Computed values

At the DFT-r2SCAN level, Cu$_{2}$WO$_{5}$ (space group C2/m, No. 12) shows a cohesive energy with SOC of 5.17 eV per atom.

According to DFT-r2SCAN, IrP$_{3}$O$_{9}$ (space group P$\bar{1}$, No. 2) has a cohesive energy with SOC of 5.19 eV per atom.

According to r2SCAN+rVV10, 6R-TaS2 (space group R3m) has a cohesive energy with SOC of 5.87 eV per atom. In experiments on TaS2 (phase not stated), the cohesive energy is 5.87 eV per atom.

At the DFT-r2SCAN level, CaTaO$_{2}$N (space group Pmc2$_{1}$, No. 26) shows a cohesive energy with SOC of 6.68 eV per atom.

According to DFT-r2SCAN, HfNbO4 (hafnium niobium oxide) (space group I4_1md) has a cohesive energy with SOC of 7.17 eV per atom.

According to DFT-r2SCAN, TaN (space group I4$_{1}$md, No. 109) has a cohesive energy with SOC of 7.44 eV per atom. When TaN (hexagonal, P-62m) is measured, the cohesive energy is 7.8 eV per atom (atomization enthalpy at 298 K, thermochemical cycle).

At the DFT-r2SCAN level, La$_{3}$TaO$_{7}$ (space group P$\bar{1}$, No. 2) shows a cohesive energy with SOC of 7.18 eV per atom.

According to DFT-r2SCAN, KTaB$_{2}$O$_{6}$ (space group Pmn2$_{1}$, No. 31) has a cohesive energy with SOC of 6.55 eV per atom.

At the DFT-r2SCAN level, Y$_{2}$WO$_{6}$ (space group P2$_{1}$2$_{1}$2$_{1}$, No. 19) shows a cohesive energy with SOC of 6.94 eV per atom.

According to DFT-r2SCAN, La$_{3}$WN$_{5}$ (space group I4/mcm, No. 140) has a cohesive energy with SOC of 6.22 eV per atom.

At the DFT-r2SCAN level, Ca$_{3}$Hf$_{2}$ZrN$_{6}$ (space group C2/m, No. 12) shows a cohesive energy with SOC of 6.18 eV per atom.

According to DFT-r2SCAN, HfS$_{2}$ (space group Fd$\bar{3}$m, No. 227) has a cohesive energy with SOC of 5.75 eV per atom.